DFT results

1. low-density a-InGaZnO4 model with ρ = 5.53 g·cm⁻³, O atom (bonded to 1 In, 1 Ga and 2 Zn; 3.42 Å from the defect) at an O vacancy (charge +2; the missing O was bonded to 2 Ga and 1 Zn; nearest metals Ga at 1.8 Å, Zn at 2.0 Å, Ga at 2.1 Å, Ga at 3.3 Å and Ga at 3.7 Å): DFT (r2SCAN) (remark: not checked against measurements; a learned potential made the glass; without the cell's charged background, about 0.2 eV higher per unit of positive charge; with the core hole its sign may differ) initial-state O 1s core-level shift (CLS) from the mean O binding energy in the defect-free film 0.17 eV, defect-induced initial-state shift in the O 1s binding energy of the same atom 0.19 eV